DFT results

The (010) surface of Ga2AlB2As5 (Cm) (7.4 Å film) was studied in HSE06, where its VBM depth below vacuum equals 5.6 eV.
A (110) slab of AgCl6Rb2Rh (Fm-3m) (14.0 Å film) was studied in PET-OMat-S (machine-learned potential), where its E_surf equals 0.2 J/m².
Within LDA, Nb substituting for Hf in Hf2AlGe4 (P-4m2) (1 in 8) is found to have a DOS within ~0.4 eV of E_F of 0.271 states/eV per atom.
HfZr19Ga12O4 (Amm2) was studied in r2SCAN, where its DOS within ~0.4 eV of E_F equals 0.545 states/eV per atom.
Within PBEsol, Ag2InSbSe4 (Aem2) is found to have a conduction-band effective mass of 0.36 mₑ.
S-site As (As_S) (site 1 of 3) in HfS6Sn2 (P-3m1) (1 in 24) was studied in BEEF-vdW (remark: doubtful: the moment doesn't fit the electron count, so bands are partly filled on this k-mesh), where its net spin magnetization integrated over the cell equals 0.778 Bohr magnetons and its maximum local spin moment equals 0.204 Bohr magnetons.
Within MS1, Li2Mn2Se6Ti (P-31m) (remark: doubtful: it includes the strain energy of another functional's geometry) is found to have a heat of formation of -1.0 eV per atom.
Ti2Ru5Al3 (P-1) was studied in r2SCAN, where its DOS within ~0.4 eV of E_F equals 0.571 states/eV per atom.
A neutral Zn vacancy (site 4 of 4) in CdZn2S3 (Cm) (36-atom cell) was studied in DD-RSH-CAM (remark: doubtful), where its net spin magnetization integrated over the cell equals 2 Bohr magnetons.
Within HISS, the (110) surface of Y5CuGa4 (P4/mmm) (9.8 Å film) is found to have an E_vac − E_F of 3.5 eV.
Within MACE-MPA-0 (machine-learned potential), BCoMg (P4/nmm) is found to have a stiffness matrix element C44 of 63.48 GPa, a Poisson's ratio from the Hill-averaged bulk and shear moduli of 0.194, a longitudinal sound speed in the polycrystalline material of 6.233 km s⁻¹, a polycrystalline shear wave velocity of 3.841 km s⁻¹ and a Debye temperature Θ_D from the average sound velocity of 558.9 K.
P-site As (As_P) in lacroixite (AlFNaO4P) (1 in 4) was studied in r2SCAN, where its calculated widest band gap in the vicinity of the Fermi level equals 5.683 eV and its calculated energy of the lowest unoccupied state relative to the highest occupied state equals 5.683 eV.
Within PBEsol, Ta-site Sc (Sc_Ta) (next to 12 Co, 3 Ta and 1 W) in ordered TaW0.5Mo0.5Co4 (P3m1) (1 in 6) is found to have a DOS within ~0.4 eV of E_F of 1.450 states/eV per atom, a spin polarization near the Fermi level of -7.92 %, a net spin magnetization integrated over the cell of 8.588 Bohr magnetons and a maximum local spin moment of 0.551 Bohr magnetons.
Within PET-OMat-S (machine-learned potential), a neutral S vacancy (site 1 of 5) in W3MoS5Te3 (Pm) (24-atom cell, from the pure elements) (remark: doubtful: it includes the strain energy of another functional's geometry) is found to have a defect formation enthalpy ΔH_f of 3.1 eV.
Neutral F in an interstitial position (F_i) in ordered InSe0.875S0.125 (P3m1) (48-atom cell) was studied in r²SCAN+D3(BJ), where its largest host-atom relaxation distance equals 0.107 Å.
Within PBEsol, a neutral Ni antisite on the Zn site (Ni_Zn) in Ni9Ti2Zn (P4/mmm) (48-atom cell) (remark: doubtful) is found to have a DOS within ~0.4 eV of E_F of 0.882 states/eV per atom, a net spin magnetization integrated over the cell of 5.504 Bohr magnetons and a maximum local spin moment of 0.729 Bohr magnetons.